DFT results

| compound | symmetry | method | result |
|---|---|---|---|
| orthorhombic Mg₅Ag₂ | Ibam | r2SCAN | absorptive part of the interband relative permittivity at 3 eV 4.5; absorptive part of the interband relative permittivity at 5 eV 1.0 |
| orthorhombic La₃Ga₃Al₈ | Immm | r2SCAN | cell volume per atom 21.0 Å^3/atom |
| cubic K₂TbIO₆ | Fm3̄m | r²SCAN shifted to the HSE06 gap | lowest photon energy with direct absorption coefficient α_dir ≥ 10 μm⁻¹ 5.72 eV; optical absorption coefficient for vertical transitions at a wavelength of 589 nm 0.00 per μm; limiting efficiency of a 0.5-micrometre-thick solar cell based on the direct absorption spectrum 0.0 % |
| tetragonal BaMg₂Ge₂ | P4/nmm | r2SCAN | resistivity × MFP, worst axis 586 ×10⁻¹⁶ Ω m² |
| tetragonal CsRb₂CdH₅ | I4/mcm | r2SCAN | m_e* 0.64 m_0 |
| tetragonal CaFeRhGe₂ | I4̄m2 | r2SCAN | net magnetization 0.00 μB per atom |
| monoclinic Li₅PtO₅ | C2/m | r2SCAN | Fermi-level DOS including spin-orbit effects 0.26 per eV per atom; cohesive energy E_c including the spin-orbit interaction 4.09 eV per atom |
| orthorhombic Y₃Os | Pnma | r2SCAN | stiffness coefficient c11 109 GPa; stiffness coefficient c12 50.9 GPa; stiffness coefficient c13 55.7 GPa; stiffness coefficient c22 103 GPa; stiffness coefficient c23 40.3 GPa; stiffness coefficient c33 99.8 GPa |
| FeAuO3 | C2/m | r²SCAN+U | shear modulus G 35.1 GPa; elastic modulus 96.7 GPa; negative ratio of transverse to axial strain 0.38; D_calc 8.03 g/cm^3; bulk modulus (K) 102 GPa; elastic anisotropy index Aᵁ 11 |
| YGaGe | Cc | r2SCAN | unscreened Drude plasma energy 1.85 eV; minimum unscreened plasma energy over polarizations 1.79 eV; lowest plasmon excitation energy 14.99 eV; solar absorptance at zero transmittance 45 %; T_vis of a 10 nm film 24 %; spectral width of the hyperbolic regime 0.00 eV |
| monoclinic K₈O₃Br₂ | C2/m | r²SCAN+rVV10 | electron effective mass along a direction 22° from [001] 0.46 m_0; electron effective mass along b 0.48 m_0; effective mass of electrons at an angle of 15° to [101] 0.49 m_0 |
| monoclinic NiCO₄ | P2₁ | r²SCAN+U | hull distance 106 meV atom⁻¹; D_calc 3.56 g/cm^3 |
| BaAg2GeSe2S2 | C2 | r²SCAN+rVV10 shifted to the HSE06 gap | refractive index extrapolated to infinite wavelength 2.54; high-frequency dielectric constant 6.43; n at 589 nm 2.75; zero-frequency electronic birefringence Δn(0) 0.219; Δn at 589 nm 0.282; lowest photon energy with direct absorption coefficient α_dir ≥ 1 μm⁻¹ 2.51 eV |
| orthorhombic AmMgH₄ | Cmc2₁ | r2SCAN | net magnetization 1.17 μB per atom |
| RbCe2AgSe4 | Cmcm | r²SCAN+rVV10 | formation energy -1.74 eV per atom |
| TiCoZn2 | P21/m | r2SCAN | maximum spin moment within an atomic sphere 1.46 Bohr magnetons |